According to r²SCAN+D4, matlockite-type bismuth oxyiodide has an enthalpy of formation of -1.08 eV atom⁻¹.
At the r²SCAN+U level, Fe₃LaBaO₇ (#35) shows an enthalpy of formation of -2.41 eV atom⁻¹.
According to r2SCAN, rhombohedral cesium germanium bromide (#160) has an enthalpy of formation of -1.24 eV atom⁻¹.
According to r²SCAN+rVV10, SnAg₄TeSe₂ (#166) has an enthalpy of formation of -0.13 eV atom⁻¹.
At the r2SCAN level, EuB₂ (#191) shows an enthalpy of formation of -0.20 eV atom⁻¹.
Experiment gives Na2SiO3 (Cmc21) a formation enthalpy of -1563.1 kJ/mol (298 K). At the PBE0 level, sodium metasilicate (#36) shows an enthalpy of formation of -2.44 eV atom⁻¹.
According to r2SCAN, Zr₂Sb (#139) has an enthalpy of formation of -0.74 eV atom⁻¹.
At the r2SCAN level, Hg2Co3O7 (Cm) shows an enthalpy of formation of -0.93 eV atom⁻¹.
At the PBE level, U2N2Se (P-3m1) shows an enthalpy of formation of -1.46 eV atom⁻¹.
At the HSE06 level, spinel cadmium indium selenide shows an enthalpy of formation of -0.67 eV atom⁻¹.
According to r2SCAN, hexagonal Laves phase Be₂W (nonmagnetic calculation) has an enthalpy of formation of -0.32 eV atom⁻¹.
At the r²SCAN+rVV10 level, BeInAlTe4 (I-4) shows an enthalpy of formation of -0.48 eV atom⁻¹.
According to r2SCAN, Pd₃Na₂S₄ (#71) has an enthalpy of formation of -0.77 eV atom⁻¹.
At the r2SCAN level, Tl2CdO4 (Fd-3m) shows an enthalpy of formation of -0.91 eV atom⁻¹.
At the r²SCAN+D4 level, C₅N₃Cl₃ (#63) shows an enthalpy of formation of 0.10 eV atom⁻¹.
At the r²SCAN+rVV10 level, ZnCsSb (#194) shows an enthalpy of formation of -0.50 eV atom⁻¹.
At the r2SCAN level, SrLi₄N₂ (#141) shows an enthalpy of formation of -0.53 eV atom⁻¹.
According to r²SCAN+rVV10, InCs₂SbCl₆ (#225) has an enthalpy of formation of -1.61 eV atom⁻¹.
At the r2SCAN level, RhVO4 (Cm) shows an enthalpy of formation of -1.83 eV atom⁻¹.
At the r²SCAN+rVV10 level, Nb2Co2GaSb (I-42d) shows an enthalpy of formation of -0.39 eV atom⁻¹.
According to r2SCAN, TiCdTeO₆ (#149) has an enthalpy of formation of -1.92 eV atom⁻¹.
According to r²SCAN+U, ordered Cs₀.₅Rb₀.₅NiF₃ (#123) has an enthalpy of formation of -2.61 eV atom⁻¹.
According to r2SCAN, TlHgBa (#194) has an enthalpy of formation of -0.55 eV atom⁻¹.
At the PBE level, Co₅Lu (#191) shows an enthalpy of formation of -0.12 eV atom⁻¹.